First-principles data

antifluorite Li2Te [Fm-3m], at 300 K; r²SCAN; frequency below which heat is carried in 100 nm grains (50%): 68 cm-1; frequency below which heat is carried in 100 nm grains (90%): 99 cm-1